Calculated properties

Calculations on Ni2Gd2O5 (#123) with r2SCAN meta-GGA (remark: the magnetic order is undecided) yield a largest local moment of 6.96 μB, a saturation magnetic polarisation J_s of 0.00 T and an energy by which FM order is favored over the best competing order of -22 meV per magnetic atom. Calculations on a (01-11)-oriented surface of Ir2Rh7 (#164) with r2SCAN+rVV10 yield a surface energy of 3.0 J m⁻². With r2SCAN, with independent particles, we obtain for AuRhPr2 (#11) an extinction coefficient k of the film at 365 nm of 2.89 and a refractive index n of the film at 365 nm of 1.97. With r2SCAN meta-GGA, we obtain for ThCr2Si2-type SrCo2Si2 (I4/mmm) a cell volume per atom of 17 Å^3/atom. With r2SCAN meta-GGA, we obtain for Cd2InMo3Se8 (R-3m) an elastic shear modulus of 24 GPa and an elastic modulus of 64 GPa. With Meep, on r2SCAN with the gap of HSE06, we obtain for copper aluminium ditelluride (#122) a polarization extinction ratio (PER) of the wire grid at 193 nm of 24.8 dB and a wire grid polarizer transmission (193 nm) of 34 %. With r2SCAN+U, we obtain for SnNiLiO4 (#74) (temperature: 300) a 4-phonon to total scattering rate ratio τ_4ph⁻¹/τ_tot⁻¹ for heat-carrying modes (phonon BTE, r2SCAN+U, 300 K) of 7.5 % and a mean free path at which the normalized cumulative κ_ph reaches 0.5 at 300 K in r²SCAN+U BTE calculations of 54.0 nm. With r2SCAN+U, we obtain for Mo3GdBaKO12 (#9) a piezoelectric coefficient e_33 along the direction of its maximum of 0.18 C/m2, a piezoelectric charge coefficient d_33 along the direction of its maximum of 2.4 pC/N, a max. piezoelectric shear coefficient d_shear of 3.9 pC/N, a hydrostatic charge constant (d_h) of 2.0 pC/N and a max. clamped-film piezoelectric constant e31,f of 0.13 C/m2. Calculations on RuNb8 (#139) with isotropic Eliashberg theory in PBEsol yield a superconducting T_c within the isotropic approximation to Eliashberg theory of 3.0 K. With r2SCAN meta-GGA, we obtain for AlCu8 (#139) an elastic shear modulus of 56 GPa and an elastic modulus of 150 GPa. Calculations on cubic dimagnesium germanide with perturbation theory (r2SCAN) yield a high-frequency dielectric constant used as input to AMSET of 13.0. With r2SCAN+rVV10, we obtain for NdScTe3 (Pnma) (remark: 4f moments left out) a net magnetic moment μ of 0.0 Bohr magnetons per atom. With r2SCAN+U, we obtain for PtCu2Y2Sr2BaO10 (#8) a calculated E_g^dir of 1.98 eV. Calculations on Y3GePo2 (#164) with r2SCAN meta-GGA yield a cell volume per atom of 30 Å^3/atom. With r2SCAN+rVV10, we obtain for Ag3Pd2Li (#123) an elastic shear modulus of 27 GPa and an elastic modulus of 75 GPa. Calculations on a (001)-oriented surface of caesium difluorophosphate (#62) with r2SCAN meta-GGA yield a surface energy of 0.1 J m⁻². Calculations on AlHg2CuTe4 (#31) with r2SCAN meta-GGA yield a calculated density of 6.67 g/cm3, a decomposition energy ΔE_d (compound minus competing phases) of 9 meV/atom and an energy of cohesion of 2.49 eV atom⁻¹. With r2SCAN meta-GGA, we obtain for Sr5Si2N6 (#15) a r2SCAN phonon thermal conductivity in the a direction at 300 K from Boltzmann transport theory of 1.94 W/(m·K), a lattice thermal cond. κ_latt ∥ b (T = 300 K, r2SCAN, Boltzmann eq.) of 1.58 W/(m·K), a κ_L along c at 300 K (r2SCAN-BTE) of 1.51 W/(m·K), a cutoff MFP giving half of the total lattice thermal conductivity at 300 K by the BTE with the r2SCAN meta-GGA of 5.4 nm, a mean κ_lat at 300 K with no phonon–isotope scattering (r2SCAN phonon BTE) of 1.68 W/(m·K) and a four-phonon contribution to the total scattering rate of heat-carrying phonons at 300 K (BTE, r2SCAN) of 15.4 %. With r2SCAN meta-GGA, we obtain for TiVGeC (P63mc) a ratio of the second-largest to the largest principal plasma energy of 1, a fraction of incident solar radiation absorbed by a flat surface of 46 %, a daylight transmittance at a film thickness of 10 nm of 24 %, a plasmonic quality factor −ε_1/ε_2 at 633 nm of 0.00, a reflectivity R(λ = 633 nm) of 48 % and an absolute reflectance anisotropy between polarizations at 633 nm of 3 points. With HSE06 hybrid DFT, we obtain for YAlTeO6 (P-31c) (temperature: 300) a κ_L along the highest-κ_L direction (BTE, HSE06, 300 K) of 12.70 W/(m·K), a HSE06-BTE average κ_lat at 300 K with no isotope scattering of 11.79 W/(m·K), a fractional four-phonon scattering rate Γ_4/Γ_tot of heat-carrying phonons at 300 K from the HSE06 Boltzmann transport equation (BTE) of 2.4 %, a phonon mean free path at which the normalized cumulative κ_L reaches 0.5 (BTE with HSE06, T = 300 K) of 45.8 nm, an a-axis lattice thermal conductivity at 300 K (BTE, HSE06) of 12.70 W/(m·K) and a bb component of the lattice thermal conductivity tensor at 300 K (BTE with HSE06 force constants) of 12.70 W/(m·K). With r2SCAN meta-GGA, we obtain for Ag3Pd4 (#71) a current spin polarisation (positive for majority spin) of 0.00 %, a minimum plasma frequency over all directions of 4.67 eV, an ω_p (maximum over directions) of 6.33 eV, a ρ_0λ of 11.4 10⁻¹⁶ Ω m², a ρλ along the best axis of 7.4 10⁻¹⁶ Ω m² and a resistivity scaling figure of merit ρ_0 × λ (worst axis) of 17.3 10⁻¹⁶ Ω m². Calculations on ThRhGa (P-62m) with r2SCAN meta-GGA yield a calculated band-gap energy of 0.0 eV. With r2SCAN+U, we obtain for CuSrF4 (#140) a calculated density of 4.45 g/cm3 and a decomposition energy ΔE_d (compound minus competing phases) of -9 meV/atom. With derived from the Bethe-Salpeter equation (on r2SCAN's bands, from G0W0's gap), with any spin-orbit correction, we obtain for titanium oxide sulfate (#15) an excitation energy of the lowest optically active exciton, including any spin-orbit correction of 3.65 eV. Calculations on PdPt2Si (#63) with r2SCAN meta-GGA yield a bulk modulus of 219 GPa. Calculations on dibismuth triselenide (#12) with HSE06 with spin-orbit coupling yield a signed inversion gap at the HSE06 level (positive if normal, negative if inverted) of 0.68 eV, a HSE06+SOC band gap of 0.57 eV and a topological gap (HSE06) of 0.00 eV. Calculations on ordered Mg1.5Zn0.5Ag3 (#11) with r2SCAN meta-GGA yield an elastic shear modulus of 24 GPa and an elastic modulus of 65 GPa. With the bands' velocities (r2SCAN, with PBEsol's spin-orbit correction), we obtain for Pb5Se6 (#12) a plasma energy ħω_p (r2SCAN) of 2.06 eV. With r2SCAN, for the best-conducting or the mean polarisation, we obtain for Zr3O2 (#167) (remark: above a zero of ε1 at 0.24 eV that is too damped to count) a lowest plasmon resonance energy (max-conductivity or avg. polarization) of 14.91 eV. Calculations on a (001)-oriented surface of HgCu2GeTeS3 (#8) with r2SCAN meta-GGA (remark: may be polar) yield a surface energy of 0.6 J m⁻². With r2SCANh, we obtain for Ta6SrO16 (#38) a calculated E_g^dir of 4.40 eV, a bandgap calculated with spin–orbit coupling (SOC) of 3.71 eV, a calculated density of 8.07 g/cm3 and a decomposition energy ΔE_d (compound minus competing phases) of 14 meV/atom. Calculations on Mg3HgTe4 (P-43m) with r2SCAN meta-GGA yield an elastic shear modulus of 13 GPa and an elastic modulus of 36 GPa.